Compound, Symmetry, System, Functional, Remark, Result
NbSe4, P4/mcc, "(100) surface, 5.9 Å film", mBEEF, doubtful, density of states within about 0.2 eV of the Fermi level 0.214 states/eV per atom
Al3Co2Cu(110), P4/mmm, 10.0 Å film, HSE, doubtful, work function 4.82 eV